Within ωB97M-V/SMD//B3LYP-D4, the HF-assisted oxidation by H2O2 in water of the Ge-Si bond in a Ge(SiH3)(OH)2-SiH3 cluster representing SiGe (3 extra waters included explicitly, relative to the preassociated etchant at 1 M, multistep oxidation path) (remark: this method missed its lab check) is found to have an electronic energy of the third intermediate relative to the separated reactants (with the bond broken and nothing in its place) of -57.5 kJ/mol, an electronic energy of the fourth intermediate relative to the separated reactants (with the bond broken and nothing in its place) of -56.4 kJ/mol, an electronic energy of the fifth transition state relative to the separated reactants (Ge-O forms and O-O breaks) of -6.3 kJ/mol and an Eel(product complex) − Eel(separated reactants) of -503.1 kJ mol⁻¹.

Within ωB97M-V/SMD//B3LYP-D4, the aqueous cleavage of the Si-N bond of Si(NH2)2(OH)-NHSiH3 (a cluster model of silicon nitride) by water (helped by NH4⁺) (3 additional explicit water molecules, 1 M etchant, associative mechanism) (remark: this method missed its lab check) is found to have a relative electronic energy of intermediate 3 (adduct, separated reactants as zero) of -64.8 kJ mol⁻¹, a ΔE_elec of TS4 (Si–N cleavage) vs. separated reactants of -56.4 kJ mol⁻¹ and an Eel(product complex) − Eel(separated reactants) of -129.8 kJ mol⁻¹.

the reaction of H3PO4 with Si(CH3)(NH2)2–NHSiH3 (model compound for SiCN) that cleaves the Si–N linkage in aqueous solution (3 additional explicit water molecules, 1 M etchant, associative mechanism) was studied in ωB97M-V/SMD//B3LYP-D4 (remark: this method missed its lab check), where its relative electronic energy of intermediate 3 (adduct, separated reactants as zero) equals -112.9 kJ mol⁻¹, its electronic energy of the fourth transition state relative to the separated reactants (2 H transfers) equals -92.6 kJ/mol, its ΔE_elec of adduct IM4 relative to the isolated reactants equals -133.4 kJ mol⁻¹, its relative electronic energy of the Si–N bond-breaking transition state TS5 (separated reactants as zero) equals -98.4 kJ mol⁻¹ and its Eel(product complex) − Eel(separated reactants) equals -178.0 kJ mol⁻¹.

the Si(NH2)2F-NHSiH3 + H2O reaction in aqueous solution (Si–N cleavage, silicon nitride cluster model) (neat H₂O, associative path, 4 added explicit H₂O) was studied in ωB97M-V/SMD//B3LYP-D4 (remark: this method missed its lab check), where its relative electronic energy of intermediate 3 (adduct, separated reactants as zero) equals -98.2 kJ mol⁻¹, its electronic energy of the fourth transition state (hydrogen transfer) relative to the isolated reactants equals -30.7 kJ mol⁻¹, its ΔE_elec of adduct IM4 relative to the isolated reactants equals -44.6 kJ mol⁻¹, its electronic energy of the fifth transition state relative to the separated reactants (H transfer) equals -42.7 kJ/mol, its electronic energy of adduct intermediate I5 measured from the separated-reactant limit equals -70.9 kJ mol⁻¹ and its electronic energy of the sixth transition state relative to the separated reactants (Si-N breaks) equals -54.2 kJ/mol.